Calculated properties

We ran r2SCAN meta-GGA on the (101) surface of V2MoRu3 [P4/mmm] (11.1 Å film) and found that its calculated band gap is 0.00 eV.
When the PdRhAs (10-10) surface [P-62m, #189] (11.1 Å thick) is calculated with HSE06 hybrid DFT (remark: doubtful: it includes the strain energy of another functional's geometry), the surface energy is 1.50 J/m2.
We ran GGA-PBEsol on the Rh<sub>5</sub>Nb (100) surface [Cmmm, #65] (7.7 Å thick) and found that its calculated band gap is 0.00 eV.
We ran r2SCAN+D3(BJ)-ATM+SOC on La substituting for K in KAg2 [P63/mmc] (1 in 12) and found that its density of states within about 0.4 eV of the Fermi level is 0.329 states/eV per atom.